First-principles data

monoclinic Sr2MgTeO6 [C2/m], lithium-for-magnesium substitution by r²SCAN with HSE06 band edges -> trap level Et − Ev (0/-) 0.91 eV, trap depth Ec − Et (0/-) 3.68 eV